DFT results

## In-Ga-O in the amorphous phase (In:Ga at. ratio 1:1), O atom (bonded to 1 In and 2 Ga; to 2 In without the defect; 2.24 Å from the defect) at interstitial H (charge -1; as H on metal; nearest metals In at 1.7 Å, In at 2.0 Å, Ga at 3.2 Å, Ga at 3.5 Å and In at 3.5 Å)
r2SCAN results
remark: not checked against measurements; a learned potential made the glass; usually not the lowest form at this charge; includes a lasting rearrangement of the glass; without the cell's charged background, about 0.2 eV higher per unit of positive charge; with the core hole its sign may differ
initial-state contribution to the O 1s binding energy shift from the average over O atoms in the defect-free film: -0.89 eV
O 1s binding energy shift in the initial-state approximation, relative to the same atom without the defect: 0.21 eV

## monoclinic InGaZnO$_4$ (space group P2/m, no. 10), pair made of a W-for-In substitution and an In monovacancy, ordered-cation model, ground-state structure for each q
DD-r²SCAN results
remark: the supercell may bias an open shell's anisotropy; not checked against measurements
minimum principal component of the elastic dipole tensor, charge state +1, Fermi level at the valence band maximum (positive for expansion): -7.0 eV
middle principal elastic dipole moment at charge +1, Fermi level at VBM (sign convention: positive expands the crystal): -3.8 eV
largest elastic dipole eigenvalue at charge +1, Fermi energy at the valence-band maximum (positive if the lattice expands): 10.9 eV

## amorphous Si2N2O with 1.7 NH2, 3.4 OH and 3.4 NH per nm², reaction O-[C3H9Si]* + HfCl4 → O-HfCl3* + [C3H9Si]Cl at a full inhibitor layer of (dimethylamino)trimethylsilane (bound by SiMe3(NMe2) + H* → SiC3H9* + C2H7N; 2.5 per nm²), 1.18 nm² cell, gas at 10 Pa
transition-state theory on rev-vdW-DF2//r²SCAN+rVV10 results
remark: not checked against measurements; its edge-sharing tetrahedra may be unusually reactive; one patch of a glass that a learned potential made; the slab has a lower form; with estimated vibrations
E$_a$(from adsorbed state, 250 °C) in the Arrhenius rate law: 1.89 eV
log10 of the first-order rate constant for reaction of the adsorbed species, in s⁻¹, at 250 °C: -5.1
log10 of the reverse rate constant in s⁻¹ at 250 °C: 1.3
base-10 logarithm of the reactive sticking coefficient, 250 °C: -21.4

## gas-phase dissociative ionization e⁻ + TiCpBr2 → TiBr2⁺ + Cp + 2 e⁻
PBE0-D3(BJ)//ωB97X-D3(BJ) results
remark: not checked against measurements
thermochemical reaction threshold ΔE(0 K): 11.95 eV

## zinc-blende GaAs (space group F$\bar{4}$3m, no. 216), pair made of a B-for-Ga substitution and an O-for-As substitution, defect charge of -1
r2SCAN results
As Bader charge averaged over 2 atoms located 3.9 Å from the center of the defect: -0.64 e
net Bader charge of one arsenic atom located 4.4 Å from the centre of the defect: -0.67 e
net Bader charge of one arsenic atom located 4.6 Å from the centre of the defect: -0.68 e
As Bader charge averaged over 2 atoms located 4.7 Å from the center of the defect: -0.68 e
Ga Bader charge averaged over 2 atoms located 4.7 Å from the center of the defect: 0.64 e
net Bader charge of one gallium atom located 5.4 Å from the centre of the defect: 0.65 e

## reaction cyclo[CH(SiCl)CHCHCHCH]* → cyclo[CH(Si)CHCHCHCH]* + Cl* on Si-terminated hexagonal MoSi2(10-11)
harmonic transition-state theory on optB88-vdW//rev-vdW-DF2 results
remark: the same calculation in rev-vdW-DF2 missed its lab check on barriers
log10(k$_f$/s⁻¹) at 200 °C: 9.1
log10(k$_f$/s⁻¹) at 300 °C: 9.7
log10(k$_f$/s⁻¹) at 400 °C: 10.1
log10 of the reverse rate coefficient in s⁻¹ per surface site at 300 °C, for unit coverages of the reacting species: 6.6

## WO$_3$(001) (monoclinic, clean surface), ordered monolayer of the amine C10H6F17N (R-NH2 → RNH2*, R = 1H,1H,2H,2H-perfluorodecyl), 3.69 molecules/nm², 2 per cell
BEEF-vdW on rev-vdW-DF2 geometries results
remark: not checked against measurements
reaction energy per molecule relative to the uncoated surface and gas-phase molecules (negative = favorable): -1.97 eV

## Si substituting for Al at the Σ5 (210)[001] symmetric tilt grain boundary in L12 Al$_3$Sc, number of solute atoms per unit GB area = 0.89 nm⁻²
RPBE results
remark: not checked against measurements
lowest segregation energy relative to the same kind of site in bulk Al$_3$Sc (negative if bound): -0.47 eV

## wurtzite GaN (space group P6$_3$mc, no. 186), Ti-for-Ga substitution, q = +1, n$_{def}$ = 1 × 10²⁰ cm⁻³, no scattering by free carriers
r²SCAN + T-matrix and Boltzmann transport results
remark: this method missed its lab check on dopants that give free carriers; the defect's scattering is probably a little low
defect contribution to the mean phonon scattering rate at 1 THz: 0.028 ns⁻¹
defect contribution to the mean phonon scattering rate at 1.5 THz: 0.14 ns⁻¹
defect contribution to the mean phonon scattering rate at 2 THz: 0.43 ns⁻¹
defect contribution to the mean phonon scattering rate at 3 THz: 1.9 ns⁻¹
defect contribution to the mean phonon scattering rate at 4 THz: 5.0 ns⁻¹
defect contribution to the mean phonon scattering rate at 6 THz: 26 ns⁻¹

## sapphire (Al$_2$O$_3$), pair made of a Ge-for-Al substitution and an Al monovacancy, charge state +1, total spin 3/2, approximate point group C3
PBEsol on HSE06 geometries results
remark: a state with opposed spins is lower; the ground state is unsure
total net spin on aluminum atoms: -0.01 electrons
total net spin on germanium atoms: 0.00 electrons
total net spin on oxygen atoms: 3.02 electrons

## reaction cyclo[CH2CH2CH2CH2CH2]* → cyclo[CH2CH2CH2CH2CH]* + H* on Si-terminated C49-TiSi2(021) (axes a < c < b)
harmonic transition-state theory on RPBE//rev-vdW-DF2 results
remark: the reactant is unbound in this method, so this means little
log10(k$_f$/s⁻¹) at 200 °C: -4.0
log10(k$_f$/s⁻¹) at 300 °C: -1.2
log10(k$_f$/s⁻¹) at 400 °C: 0.8

## Si(110) with each topmost Si atom capped by a single H, band of the umbrella of CH3 bonded to Si (3 modes per cell) at the reacting site after the step Si-H* + SiMe3(NMe2) → Si-SiMe3* + HNMe2, 1.3 nm² per periodic cell
PBEsol results
remark: not checked against measurements; the product may have lower forms; rough, from few k-points
I$_{IR}$ per cell (in-plane, x + y): 33 km/mol

## amorphous In-Ga-Zn-O (In:Ga:Zn = 3:1:1), O atom (bonded to 2 In and 1 Zn; 3.06 Å from the defect) at interstitial H (charge -1; as a hydroxyl; nearest metals In at 2.7 Å, In at 2.8 Å, In at 2.9 Å, In at 3.0 Å and Zn at 3.1 Å)
r2SCAN results
remark: not checked against measurements; a learned potential made the glass; metals trap two of the electrons, and in HSE06 such forms are almost never as stable as charge +1; includes a lasting rearrangement of the glass; without the cell's charged background, about 0.2 eV higher per unit of positive charge; with the core hole its sign may differ
initial-state contribution to the O 1s binding energy shift from the average over O atoms in the defect-free film: -0.75 eV
O 1s binding energy shift in the initial-state approximation, relative to the same atom without the defect: -0.38 eV

## monoclinic HfO2 (space group P21/c), In on Hf's site next to a vacancy of O, charge 0, spin 1/2, on the O site with 3 Hf at a mean 2.08 Å, about C1 symmetry, nucleus: Hf with 6 O at 2.03 to 2.16 Å, 3.86 Å from the atom with the most spin
HSE06 results
remark: this charge is never the stable one
net spin within the atom's Voronoi cell: 0.120 electrons
site-projected net spin of s character (PAW sphere): 0.002 electrons
site-projected net spin of p character (PAW sphere): 0.004 electrons
d-projected spin magnetization within the atom's PAW sphere: 0.036 electrons

## first transition state in the aqueous cleavage of the Si-C bond of Si(OH)3-CH2SiH3 (a cluster model of SiC or SiCO) by OH⁻ with N(CH3)4⁺, 3 further explicit waters, etchant at 1 mol/L, its parts already together, associative path; at this point: Si-O forms
B3LYP-D4/C-PCM results
Si(central)–C(leaving) bond length: 1.873 angstrom
magnitude of the imaginary frequency ν‡: 188 cm^-1
internuclear distance of the nascent Si–O bond: 2.352 angstrom
angle between the incoming and leaving groups at the reaction center: 85 °

## reaction MoO$_2$I$_2$* + Zn* → MoO$_2$I* + ZnI* on the Mo(110) surface
RPBE//rev-vdW-DF2 results
remark: this method puts whole depositions too far uphill; a bond is so stretched that an adsorbate may be little more than its pieces
reaction energy for separately adsorbed reactants and products: -0.11 eV

## orthorhombic Hf0.5Zr0.5O2(100) on amorphous Al2O3, Al atom (bonded to 6 O at 1.88 to 2.13 Å; 4.5 Å into the amorphous Al2O3 from the interface) in a stack
PBEsol ΔSCF on HSE06 geometries results
remark: atoms' shifts narrowly missed their lab check; one small model of the interface; the alloy is an ordered stand-in; the frozen core made Al's shifts 12% off in test molecules
Al 2p BE shift (reference: mean peak position inside the amorphous Al$_2$O$_3$ film): 0.48 eV
ΔE$_B$(Al 2p, initial state) relative to the amorphous Al$_2$O$_3$ interior mean: 0.55 eV
final-state screening component of the Al 2p XPS shift from the mean line in the bulk-like region of the amorphous Al$_2$O$_3$: -0.07 eV

## β-Si3N4(0001) with 6.0 NH2 and 6.0 NH per nm², C atom (in C8H8O2Ru; bonded to O and Ru; one of 2 alike) of the adsorbed product of the step Ru(chd)(CO)3 → Ru(chd)(CO)2* + CO (chd = 1,3-cyclohexadiene), coverage 0.67 per nm²
HSE06 ΔSCF on r²SCAN+rVV10 geometries results
remark: not checked against measurements; the product may have lower forms
core-level C 1s binding-energy shift (relative to C bonded to O and Ru in gaseous Ru(chd)(CO)3): -2.50 eV

## gaseous LuS, name: lutetium monosulfide
ωB97X-D3(BJ) results
ZPE correction: 0.030 eV
ω$_e$: 488 cm^-1

## amorphous SiO$_2$ with 4.1 OH/nm², reaction O-H* + Mo(NMe2)4 → O-Mo(NMe2)3* + HNMe2 (Mo(NMe2)4 = tetrakis(dimethylamido)molybdenum) at a full inhibitor layer of acetic acid (bound by AcOH + OH* → C2H3O2* + H2O; 3.4 per nm²), less one molecule per cell,, in-plane cell area 1.45 nm²
r²SCAN+rVV10 results
remark: not checked against measurements; one patch of a glass that a learned potential made; the slab has a lower form
reaction energy to the adsorbed products, relative to the separated reactants: -1.46 eV
reaction energy to the fully separated products, referenced to the separated reactants: -0.49 eV

## amorphous In-Ga-Zn-O (In:Ga:Zn = 3:2:1), Ga atom (bonded to 4 O at 1.83 to 1.89 Å), pristine structure from quench run 2
HSE06 on r²SCAN geometries results
remark: such values missed their lab check; a learned potential made the glass
NQCC C_Q for Ga-71: 9.7 MHz

## gaseous InH2(AsH3)⁺, singlet, cation of: (arsine)dihydridoindium
ωB97X-D3(BJ) results
Hirshfeld atomic charge of In: 0.69 e
Hirshfeld charge on each terminal H atom bonded to the central In: -0.07 e
Hirshfeld charge on the arsine ligand: 0.44 e

## a shorted capacitor of wurtzite Al0.67Sc0.33N (0001) between Ir-ended IrAl(001) electrodes, 8 cation planes thick, ordered alloy with zigzag chains of the rarer cation, CsCl-type IrAl strained to fit the film, abrupt single-domain model
LDA on r²SCAN+rVV10 geometries results
remark: the same calculation in r2SCAN+rVV10 missed its lab check; the electrode is strained by up to 5.7%; includes any change in the interface's bonding
electron barrier with polarization pointing away from the electrode minus that with it pointing toward the electrode: 0.41 eV

## gas-phase ligand exchange between SiF$_4$ and Al(CH$_3$)$_2$Cl to form SiClF$_3$ and Al(CH$_3$)$_2$F
PW6B95-D3(BJ)//ωB97X-D3(BJ) results
remark: not checked against measurements
TS enthalpy at 298 K relative to separated reactants (singlet pathway, step 2 of 2): 9.9 kJ mol⁻¹

## 4-formula-unit SrTiO$_3$ perovskite supercell with 1 Zr substituted for Ti, (111) film at -2% biaxial strain, space group P1, pseudocubic axes a ≤ b ≤ c, single domain at 0 K and fixed strain
r²SCAN+rVV10 with PBEsol's Born charges and ε∞ results
remark: this method missed its lab check; for one orientation of the dopants; seems to include a switch that may be irreversible; the cell is polar, so this may be a frozen ferroelectric's response; omits the quantum motion that keeps real SrTiO3 non-polar
effective out-of-plane k value over ±1 MV/cm: 207
induced OOP polarization at 1 MV/cm (dielectrically stiffer sense): 8.83 μC/cm2
capacitive energy density at 1 MV/cm (E ⊥ film plane, stiffer bias direction): 3.56 J/cm³

## hydroxylated m-ZrO$_2$($\bar{1}$11), bridging OH coverage 4.5 nm⁻², reaction O-H* + MoO2Cl2 → O-MoO2Cl* + HCl at a full inhibitor layer of butylphosphonic acid (bound by BuPO3H2 + OH* → PC4H10O3* + H2O; 4.5 per nm²), less one molecule per cell,, in-plane cell area 1.33 nm²
HSE06-D3(BJ)//r²SCAN+rVV10 results
remark: not checked against measurements; from a constrained structure, not a true saddle; the reference layer relaxed to a lower form
saddle-point energy relative to the isolated reactants: 0.17 eV
surface reaction barrier starting from the adsorbed state: 1.19 eV
E$_{TS}$(inhibited) − E$_{TS}$(uninhibited), each at its best site: 2.50 eV

## zinc-blende BP (space group F-43m), N on P's site, neutral, 1e20 defects/cm³
HSE06 (partly with r²SCAN force constants) + T-matrix and Boltzmann transport results
remark: the same calculation in r2SCAN missed its lab check
lattice thermal conductivity κ$_L$ at 200 K: 692 W/m·K
lattice thermal conductivity κ$_L$ at 400 K: 283 W/m·K
lattice thermal conductivity κ$_L$ at 600 K: 182 W/m·K

## SiI$_2$CH$_2$CHCH$_2$* → CH$_2$CHCH$_2$* + SiI$_2$* on Si-terminated CoSi$_2$(111)
harmonic transition-state theory on optB88-vdW//rev-vdW-DF2 results
remark: the same calculation in rev-vdW-DF2 missed its lab check on barriers
log10(k$_f$/s⁻¹) at 200 °C: 8.9
log10(k$_f$/s⁻¹) at 300 °C: 9.8
log10(k$_f$/s⁻¹) at 400 °C: 10.4
log10 of the reverse rate coefficient in s⁻¹ per surface site at 300 °C, for unit coverages of the reacting species: 10.8

## a-Ga-Zn-O (Ga:Zn = 1:1) containing an H_i defect, model 2 (162 atoms/cell)
r2SCAN results
remark: a learned potential made the glass; not checked against measurements
mean relative energy of all O-site configurations vs. the lowest-energy structure found, charge +1: 0.76 eV
energy scatter (1σ) over all O sites, charge +1: 0.39 eV

## reaction TiSi2(s) + SiCl4(g) → 3 Si(s) + TiCl4(g)
RPBE//rev-vdW-DF2 results
remark: this method missed its lab check, putting depositions too far uphill
ΔE$_{rxn}$ (electronic): -0.36 eV
thermodynamic driving force as ΔG of reaction at 200 °C, each gas at 1 bar: -0.43 eV
thermodynamic driving force as ΔG of reaction at 300 °C, each gas at 1 bar: -0.45 eV
thermodynamic driving force as ΔG of reaction at 400 °C, each gas at 1 bar: -0.47 eV

## (010) facet of YF$_3$, ligand transfer F* + AlCl(CH3)2 → CH3* + AlFCl(CH3), which hands CH3 to a top Y atom (originally bonded to 8 F), 1.66 nm² slab cell
RPBE//r²SCAN+rVV10 results
remark: not checked against measurements
adsorption energy of the reactant in the initial state, negative when bound: -0.35 eV
energy of the separated products relative to the separated reactants: 1.06 eV
energy change from the separated reactants to the products as adsorbed, desorption not included: 0.19 eV
E$_{des}$ of the gaseous product: 0.86 eV

## hexagonal Zr (space group P6$_3$/mmc, no. 194), 1/3[1$\bar{1}$00](0001) slip, biaxially stretched by 2% in the plane
r2SCAN results
remark: not checked against measurements
unstable stacking fault energy γ$_{usf}$ with relaxation only normal to the slip plane: 376 mJ/m²
normalised shear displacement at the peak of the γ-line, out-of-plane relaxation only: 0.67
peak restoring shear stress from the GSFE curve, normal-only relaxation: 4.42 GPa
generalized stacking fault energy (GSFE) at the end of the slip path, relaxed only normal to the fault plane: 302 mJ/m²